Calculated properties

6-layer MoS2 with AbA BcB AbA BcB CaC AbA stacking, stacking listed bottom to top, anions in uppercase
functional: HSE06 on r2SCAN+rVV10 geometries
remark: not checked against measurements
computed band gap: 1.46 eV

single N-for-O substitution in an amorphous oxide with cation composition In:Ga:Zn = 2:3:1, O site originally coordinated by two Ga at 1.81 and 1.87 Å and one In at 2.25 Å
functional: DFT (r2SCAN)
remark: a learned potential made the glass; not checked against measurements, and a related check on crystals missed; the RPA puts such levels lower in energy; one site in one model
transition level below conduction band (+1/-1): 0.78 eV

cubic yttria, Sc(Y) center, 6-coordinate Y site, mean Y–O bond length 2.28 Å, spin-only moments 0 μB (charge 0) and 1 μB (charge -1)
functional: DFT (r2SCAN)
remark: such values missed their lab check
relaxation energy (charge 0, from the geometry of charge -1): 1.27 eV
Huang Rhys factor (charge 0, from the geometry of charge -1): 34
effective phonon energy (charge 0, along the 0/-1 configuration coordinate): 33 meV
effective phonon energy (charge -1, along the 0/-1 configuration coordinate): 31 meV

amorphous HfAl2O5, reaction Hf-O + H2 → Hf-H + H-O of one molecule with one Hf-O bond, at one 2 Å bond picked as typical, with the attacked Hf bonded to 7 O, and the leaving O to 1 Al and 2 Hf at angles of 103° and 121° to the bond
functional: PBE0-D3(BJ) on r2SCAN+rVV10 geometries
remark: barely checked against measurements; a learned potential made the glass; probably about 0.2 eV too low, to judge by coupled cluster on molecules; the search is unsure in glasses with a metal; the attacked bond doesn't fully break
transition-state energy (relative to the free gas and the empty glass): 2.08 eV

ordered Ga0.875Al0.125As (F-43m), Na(i) center, alloy with an ordered atomic arrangement
functional: hybrid DFT (HSE06)
remark: a lower state may be missing; this method missed its lab check
highest stable charge: 1 e
lowest stable charge: 0.00 e

amorphous In-Zn mixed oxide with a molar In-to-Zn ratio of 5:1, Zn atom (neighbours O at 1.90, 1.97, 2.00 and 2.11 Å; nearest metal In at 3.00 Å), defect-free, melt-quenched sample 6
functional: r2SCAN ΔSCF
remark: not checked against measurements; a learned potential made the glass
core-level Zn 2p binding-energy shift (relative to its element's mean in the defect-free film): -0.11 eV

Ge(100)-(2×1), with one H on each dimer atom, reaction Ge-H* + AlCl3 → Ge-Cl* + AlHCl2 (ligand's swap with surface hydrogen), 1.28 nm² cell
functional: rev-vdW-DF2//r2SCAN+rVV10
remark: not checked against measurements
adsorption energy before reaction (negative if bound): -0.79 eV
reaction energy (from the separated reactants to the separated products): 0.59 eV
reaction energy (from the separated reactants to the adsorbed products, before desorption): -0.34 eV
desorption energy of the gaseous product: 0.93 eV

the reaction HCl* → Cl* + H* on Al/Ir-terminated IrAl(110) precovered with 7.8 Cl per nm², 1.02 nm² cell
functional: rev-vdW-DF2
remark: not checked against measurements; the layer rearranges into a higher form than its reference, and a lower one may exist
reaction energy (each species adsorbed separately): 0.00 eV

CH3CHI adsorbate on Ir(111) precovered with acetylacetonate (acac) at an areal density of 3.1 nm⁻², 1.61 nm² cell, acac: acetylacetonate
functional: rev-vdW-DF2
remark: the layer rearranges into a higher form than its reference, and a lower one may exist; the layer has a lower arrangement that the search missed; the search may have missed a lower arrangement of the layer
net Bader charge on the adsorbate: 0.06 e
work function change on adsorption: -0.07 eV
highest harmonic wavenumber of the adsorbate: 3152 cm-1

hydroxylated wurtzite ZnO(0001), with 5.6 bridging OH per nm², surface Zn atom (bonded to 4 O; 1.3 Å below the adsorbate-free surface's top heavy atom) beside adsorbed atomic O, coverage 0.92 per nm²
functional: HSE06 ΔSCF on r2SCAN+rVV10 geometries
remark: the slab has an unscreened polarization field; the slab's own field lowers the top's lines by roughly 0.2 eV against the substrate's; a bond of the surface opens
core-level Zn 2p3/2 binding-energy shift (relative to the substrate's own line): 0.82 eV

aminated monoclinic HfO2(001) with 3.8 × 10¹⁴ cm⁻² bridging NH2 and 3.8 × 10¹⁴ cm⁻² bridging OH, surface O atom (bonded to Hf, and to C of the adsorbate; accepting an H bond from O; 0.6 Å above the adsorbate-free surface's top heavy atom) beside reacted hexafluorobutadiene (split into C4F5 (on O) and F (on Hf)), adsorption density 0.95 nm⁻²
functional: r2SCAN ΔSCF on r2SCAN+rVV10 geometries
remark: its lab check passed, but had no case like this; the surface is metastable, as it has a lower form; other products may be lower
core-level O 1s binding energy (from the vacuum level of the adsorbate-free surface, calibrated to one measured line): 535.64 eV
core-level O 1s binding-energy shift (relative to the substrate's own line): 0.93 eV
initial-state part of the O 1s shift (relative to the substrate's own line): 0.15 eV
final-state (screening) part of the O 1s shift (relative to the substrate's own line): 0.78 eV

gaseous GaCl2(NEtMe), name: dichloro(ethylmethylamido)gallium
functional: binary-encounter-Bethe (BEB) theory on G0W0 levels//ωB97X-D3(BJ)
remark: this method missed its lab check
peak total electron-impact ionization cross section: 20.3 Å²